According to LDA on r2SCAN+rVV10 geometries, a freestanding (001)-oriented film of θ-phase Al2O3 (C2/m, 6 cation layers thick) (Miller indices referred to a 11.8 × 2.9 × 5.6 Å cell, 2×1 surface cell, 2 H2O adsorbed per 34 Å² cell on each surface) (remark: the same calculation in r2SCAN+rVV10 missed its lab check) has a surface energy (mean of both faces, relative to the crystal and free H2O at 0 K) of -0.44 J/m2 and an energy change from the bare film (per H2O taken up, negative if favorable) of -3.283 eV.
At the PBEsol on r2SCAN+rVV10 geometries level, a T-phase (P42/nmc) Hf0.5Zr0.5O2 (101) film with 5 layers of metal ions and vacuum on both sides (indexed on a 3.6 × 3.6 × 5.2 Å cell, Hf and Zr in alternate planes, with 1 × (3 O replaced by 2 N) on each face per 45 Å² cell) (remark: not checked against measurements; it may have no barrier to the lower form; only metastable) shows a surface energy (mean of both faces, relative to the crystal and free NH3 and H2O at 0 K) of 2.88 J/m2, an energy relative to the bulk monoclinic (P21/c) phase and free NH3 and H2O at 0 K of 916.9 meV per cation, an energy change from the bare film (per 3 O replaced by 2 N, taking up NH3 and giving off H2O, negative if favorable) of 4.678 eV and a magnitude of the difference between its faces' vacuum levels of 0.33 eV.
At the one-shot HSE06 on r2SCAN+rVV10 orbitals and geometries level, a free-standing (010) film of 6 cation layers cut from polar orthorhombic (Pca21) ZrO2 (polar axis c, 2×1 cell, bare) (remark: not checked against measurements) shows a surface energy (mean of both faces) of 1.55 J/m2, an energy relative to the bulk monoclinic (P21/c) phase of 495.3 meV per cation and an energy of the crystal that it was cut from relative to the bulk monoclinic (P21/c) phase of 62.4 meV per cation.
According to PBEsol, the (301) face of cubic NiAl (nickel monoaluminide) (Pm-3m, no. 221) (unreconstructed stepped surface with Al-terminated (100) terraces, edge termination ranked second in stability by PBEsol at midpoint chemical potentials, minimum coordination number 6 (on Al), Al-enriched by 0.5 atoms per period vs. bulk and terraces) (remark: not checked against measurements; may include a rearrangement that the flat terrace's cell can't make) has a surface energy (chemical potentials midway between the pure elements' limits) of 2.44 J/m2.
At the optB88-vdW//rev-vdW-DF2 level, the (001) surface of Pt2Si (I4/mmm) (outer planes as cut: Pt2/Si/Pt2/Si at depths of 0.0/1.5/3.0/4.5 Å, axes: 4.0 × 4.0 × 6.0 Å) (remark: not checked against measurements) shows a surface energy (at mid-range chemical potentials) of 1.85 J/m2.
At the LDA on rescaled PBEsol geometries level, the (110) surface of Ag (Fm-3m) (unreconstructed) (remark: not checked against measurements) shows a surface energy of 1.37 J/m2. In experiments on Ag (Fm-3m), the mean surface energy is 1.14 J/m² (crystal-vapor).
At the r2SCAN+rVV10 level, a free-standing (100) film of 6 cation layers cut from β (C2/m) Ga2O3 (indexed on a 12.2 × 3.0 × 5.8 Å cell, 2×1 cell, with 1 NH3 taken up on each face per 35 Å² cell) (remark: not checked against measurements) shows a surface energy (mean of both faces, relative to the crystal and free NH3 at 0 K) of 0.45 J/m2, an energy relative to the bulk β (C2/m) phase and free NH3 at 0 K of 83.1 meV per cation and an energy change from the bare film (per NH3 taken up, negative if favorable) of -0.964 eV.
At the RPBE//rev-vdW-DF2 level, the (10-12) surface of WAl5 (P6322) (outer planes as cut: Al2/Al2/AlW/Al2 at depths of 0.0/0.5/1.0/1.5 Å) (remark: not checked against measurements) shows a surface energy (at mid-range chemical potentials) of 1.49 J/m2.
At the PBEsol on r2SCAN+rVV10 geometries level, a freestanding (-101)-oriented monoclinic HfO2 (P21/c) thin film with a thickness of 8 cation layers (biaxially strained by +1.5%, no adsorbates) (remark: not checked against measurements) shows a surface energy (mean of both faces, relative to the equally strained crystal) of 1.42 J/m2, an energy relative to the bulk monoclinic (P21/c) phase without strain of 414.7 meV per cation, an energy of the equally strained crystal that it was cut from relative to the bulk monoclinic (P21/c) phase without strain of 20.1 meV per cation and a magnitude of the difference between its faces' vacuum levels of 0.00 eV.
At the LDA on rescaled PBEsol geometries level, the (5 -1 1) facet of cubic TiN (titanium nitride) (Fm-3m, no. 225) (vicinal of (100), no reconstruction, 2nd-lowest-energy step termination at mid-range μ in PBEsol, lowest CN = 3 (Ti), N step excess of −0.5 atoms per period over bulk and terrace contributions) (remark: not checked against measurements) shows a surface energy (chemical potentials midway between the pure elements' limits) of 2.69 J/m2.
According to r2SCAN+rVV10//rev-vdW-DF2, the (001) face of orthorhombic HfSi (hafnium monosilicide) (Pnma, no. 62) (outer planes as cut: Hf/Si/Si/Hf at depths of 0.0/0.1/1.2/1.3 Å, axes: 6.9 × 3.8 × 5.2 Å) (remark: not checked against measurements) has a surface energy of 2.24 J/m2.
At the one-shot HSE06 on r2SCAN+rVV10 orbitals and geometries level, an isolated TiO2(001) slab of 6 cation layers cleaved from bulk anatase (I41/amd) (2×2 supercell, 6 HF adsorbed on each surface per 57 Å² cell) (remark: not checked against measurements) shows a surface energy (mean of both faces, relative to the crystal and free HF at 0 K) of -1.10 J/m2 and an energy change from the bare film (per HF taken up, negative if favorable) of -1.294 eV.
At the one-shot HSE06 on r2SCAN+rVV10 orbitals and geometries level, a free-standing (110) film of 16 cation layers cut from zinc blende (F-43m) AlN (indexed on a 4.4 × 4.4 × 4.4 Å cell, bare) (remark: not checked against measurements) shows a surface energy (mean of both faces) of 2.46 J/m2, an energy relative to the bulk wurtzite (P63mc) phase of 309.6 meV per cation and an energy of the crystal that it was cut from relative to the bulk wurtzite (P63mc) phase of 51.4 meV per cation.
At the LDA on r2SCAN+rVV10 geometries level, free-standing rs-MgO(100) (bulk space group Fm-3m, thickness of 8 cation layers) (2×2 supercell, 5 H2O adsorbed on each surface per 35 Å² cell) (remark: the same calculation in r2SCAN+rVV10 missed its lab check) shows a surface energy (mean of both faces, relative to the crystal and free H2O at 0 K) of -1.72 J/m2 and an energy change from the bare film (per H2O taken up, negative if favorable) of -1.277 eV.
At the LDA on rescaled PBEsol geometries level, the (132) face of CoSi2 (cobalt disilicide) (fluorite-type, no reconstruction, stepped surface with (111) terraces ending in a full Si-Co-Si layer, edge termination ranked third in stability by PBEsol at the midpoint of the chemical potential range, minimum coordination number 4 (on Co), Si-deficient by 1 atom per period with respect to the crystal and its terraces) (remark: not checked against measurements) shows a surface energy (chemical potentials midway between the pure elements' limits) of 2.40 J/m2.
At the r2SCAN+rVV10//rev-vdW-DF2 level, the (311) face of cubic PtAl2 (platinum dialuminide) (Fm-3m, no. 225) (outer planes as cut: Al/Pt/Al/Al at depths of 0.0/0.4/0.9/1.8 Å) (remark: not checked against measurements; the surface reconstructs far from this termination) shows a surface energy of 1.71 J/m2.
At the optB88-vdW//rev-vdW-DF2 level, the (111) surface of TiSi2 (Fddd) (outer planes as cut: Ti/Ti/Si/Si at depths of 0.0/0.9/1.3/2.2 Å, axes: 4.8 × 8.3 × 8.5 Å) (remark: not checked against measurements; in this method the crystal is unstable against its neighbouring phases) shows a surface energy (at mid-range chemical potentials) of 3.27 J/m2.
At the RPBE on rescaled PBEsol geometries level, the (110) face of cubic W (tungsten) (Im-3m, no. 229) (assuming the surface does not reconstruct) (remark: not checked against measurements) shows a surface energy of 3.10 J/m2. In the lab, W (Im-3m) shows a mean surface energy of 2.9 J/m² (crystal-vapor).